r2SCAN meta-GGA run on HfRu3C [Pm-3m] finished: volume = 13.4 Å³/atom
r2SCAN meta-GGA run on SrAu11Ga [C2/m] finished: absorption of a small sphere in water (400 to 700 nm) = 25 μm²/μm³, absorption of a small sphere in water (700 to 1350 nm) = 3.4 μm²/μm³
r2SCAN+U run on YMg30VO32 [P4/mmm] finished: states at the Fermi level per eV per atom of its element (Y 4d) = 0.087, states at the Fermi level per eV per atom of its element (V 3d) = 0.021, states at the Fermi level per eV per atom of its element (O 2p) = 0.006
r2SCAN meta-GGA run on HfNb2Fe [Cmcm] (remark: metallic, and in good metals electrons carry most of the heat) finished: bulk over shear modulus = 3.23, longitudinal sound speed = 4.64 km/s, transverse sound speed = 2.17 km/s, mean sound speed = 2.44 km/s, Debye temperature = 281 K, minimum lattice thermal conductivity = 0.75 W/(m K)